Computed values

HSE06 predicts that Ti3NO2 in P-3m1 has a calculated band gap of 0.00 eV.
PET-OMat-S (machine-learned potential) predicts that Ta3W2CN4 in P3m1 has a volume of 10.8 Å³ per atom.
r²SCAN predicts that Ni3Ag6In2 in C2/m has a formation energy of 0.11 eV per atom.
HSE06+D3 predicts that C6H6S6 in P2_1/c (+2.4% uniaxial strain along [010], other dimensions held) (remark: doubtful: a control may not isolate what it is meant to, or may not be quite as described) has a calculated smallest direct gap of 3.559 eV, a hole mass (harmonic mean over directions) of 3.907 m_e and an energy relative to the unstrained cell of 0.610 meV/atom.
PET-OMat-S (machine-learned potential) gives Hf3V2O10 in R-3m a lowest optical phonon at the zone centre (negative if imaginary) of 72.93 cm⁻¹.
LDA predicts that sulfur dioxide (SO2) in I4_1/amd (remark: doubtful: it includes the strain energy of another functional's geometry) has an energy relative to the Aea2 structure of 857.0 meV/atom.
MS2 predicts that Cd3ZnS3Se in P4/mmm has a density of states within about 0.2 eV of the Fermi level of 0.153 states/eV per atom.
HSE06 predicts that a 2D sheet of ordered W0.5Mo0.5O3 (-0.8% biaxial strain in its plane) has a calculated smallest direct gap of 3.683 eV, a hole mass (harmonic mean over directions) of 1.106 m_e, an energy relative to the unstrained cell of 1.881 meV/atom and a mean in-plane stress, positive in tension of -1.803 N/m.